Computed values

Within r2SCAN meta-GGA, InRhMg₂ [P4/mmm] is found to have a mean Bader basin volume (Mg) of 6.0 Å³, a mean Bader basin volume (Rh) of 30.1 Å³ and a mean Bader basin volume (In) of 31.2 Å³.

Within r2SCAN meta-GGA, SrPH [P21/m] is found to have a r2SCAN gap without the coupling of 1.06 eV.

Within r2SCAN meta-GGA, MgTiPt [P-3m1] is found to have a volume of 16.7 Å³/atom.

Within r²SCAN+U, Sr₆InCrB₆O₁₈ [R3̄] is found to have a bulk over shear modulus of 1.88, a longitudinal sound speed of 6.05 km/s, a transverse sound speed of 3.38 km/s, a mean sound speed of 3.76 km/s, a Debye temperature of 489 K and a minimum lattice thermal conductivity of 1.4 W/(m K).